Calculated properties

crystal, space group, system, functional, remark, result
trigonal GaBP₂, P3m1, -, PBE+D3(BJ), -, hole mass (harmonic mean over directions) 0.320 m_e
RuB2-type OsB₂, -, "molybdenum-for-osmium substitution, 1-in-8 replacement", GGA-PBEsol, -, substitution energy -0.93 eV
rhombohedral Cd₅S₃SeTe, R3m, -, GGA-PBEsol, -, lattice constant a 4.242 Å; lattice constant c 52.18 Å; density 5.299 g/cm³; mean distance to the nearest neighbour 2.566 Å; shortest distance between two atoms 2.503 Å
monoclinic Na₂BiSbO₄, C2, -, MACE-MPA-0 (machine-learned potential), -, volume 16.1 Å³ per atom
tetragonal Sn₂GeC, P-4m2, -, LDA (VWN), -, density of states within about 0.4 eV of the Fermi level 0.206 states/eV per atom
Sc3InN4, I4/mmm, "Pb substituting for In, 1 in 4", optB88-vdW, doubtful: it includes the strain energy of another functional's geometry, substitution energy 2.28 eV
lonsdaleite (C), -, "(10-10) facet, H-passivated thin film, t = 4.4 Å", vdW-DF, -, electron affinity 0.72 eV
rhombohedral In₂TeSe, R3m, "isolated sheet, layer count 2", DFT-LDA, -, hole mass (harmonic mean over directions) 1.510 m_e
W2As3, C2/m, -, GGA-PBE, -, density of states within about 0.4 eV of the Fermi level 0.406 states/eV per atom
orthorhombic Ta₂MoSi₆(001), C222, 19.6 Å thick layer, r2SCAN+rVV10, -, density of states within about 0.2 eV of the Fermi level 0.460 states/eV per atom
tetragonal In₃PSb₂, I-4m2, -, PBE+D3(BJ), -, calculated band gap 0.00 eV
InGa2Al3As6, P1, "Sb substituting for As (site 4 of 6), 1 in 12", GGA-PBE, -, lattice constant a 4.140 Å; lattice constant b 7.178 Å; lattice constant c 10.94 Å; mean distance from the doped site to its 4 nearest neighbours 2.659 Å; change in volume per atom 1.931 %
tetragonal ThCoSi₃(100), I4mm, 12.4 Å thick layer, r2SCAN meta-GGA, -, work function 3.94 eV
hexagonal Sc₂SeTe₂(11-20), P-6m2, 6.5 Å thick layer, GGA-PBEsol, doubtful: it includes the strain energy of another functional's geometry, surface energy 0.63 J/m²
tetragonal PbWS₄(001), I4₁/a, 11.6 Å thick layer, PET-MAD-S 1.6 (machine-learned potential), -, surface energy 0.13 J/m²
monoclinic ZrS₂(001), P2₁/c, 6.2 Å thick layer, PET-OMat-S (machine-learned potential), -, surface energy 0.41 J/m²
monoclinic Bi₃SbTe₆, Cm, "isolated sheet, 1L", PBE0@PBE, -, calculated band gap 1.91 eV
tetragonal Al₅PAs₄(100), I-4m2, 8.0 Å thick layer, MS2, -, ionization potential 5.72 eV
TlSe-type TlInSe₂(101), -, 5.2 Å thick layer, HSE06@PBE, -, electron affinity 3.03 eV
ZnCd3O4, P-43m, "neutral Zn vacancy, 32-atom cell", GGA-PBE, "doubtful: the moment doesn't fit the electron count, so bands are partly filled on this k-mesh", net spin moment of the cell 0.905 μB; largest spin moment on one atom 0.120 μB
tetragonal TiMoN(110), I4₁md, 5.9 Å thick layer, SCAN, doubtful: it includes the strain energy of another functional's geometry, surface energy 2.88 J/m²
Hf4CN2, I4/mmm, "neutral Hf vacancy (5-fold site), 35-atom cell", GGA-PBE, -, density of states within about 0.4 eV of the Fermi level 0.401 states/eV per atom
NiAs-type SnCu(10-10), -, 10.6 Å thick layer, PBE+D3(BJ), -, work function 4.32 eV
TiGe2O6, C2, -, GGA-PBE, -, energy of formation -2.09 eV per atom